formula, space group, theory, remark, highest zone-center phonon frequency [cm⁻¹]
AuB, I4/mmm, DFT-r2SCAN, without LO-TO splitting, 906